[r²SCAN-D4//ωB97X-D3(BJ)] gas-phase dissociative ionization e⁻ + La(vinyl)Cl2 → La(vinyl)Cl + Cl⁺ + 2 e⁻ (remark: not checked against measurements): thermochemical onset at 0 K = 18.35 eV
[ωB97X-D3(BJ)] transition state of the gas-phase reaction HfCpCl3 + C6H5OH → Hf(OC6H5)Cl3 + CpH, singlet path; second reactant: a molecular model of a phenolic hydroxyl; surface modeled: an oxidised carbon mask, or a resist: r(H–C) for the bond being formed = 1.33 Å, Mayer bond order of the developing hydrogen–carbon bond = 0.53
[harmonic transition-state theory on optB88-vdW//rev-vdW-DF2] bond-breaking step that turns adsorbed PH2 into adsorbed PH plus hydrogen adatom on Ni/Si-terminated NiSi(111) (remark: the same calculation in rev-vdW-DF2 missed its lab check on barriers; the surface itself rearranges): log10 of the forward rate constant in s⁻¹ at 200 °C = 9.5, log10 of the forward rate constant in s⁻¹ at 300 °C = 10.1, log10 of the forward rate constant in s⁻¹ at 400 °C = 10.4, log10 of the reverse rate constant in s⁻¹ at 300 °C, per site at unit coverages = 6.0
[scalar-relativistic MP2] free pair of neutral nickel and lanthanum atoms, lowest electronic state found, relative to the separate atoms (remark: not checked against measurements): interaction potential at an internuclear distance of 1 Å = 140.8 eV, interaction potential at an internuclear distance of 1.3 Å = 28.21 eV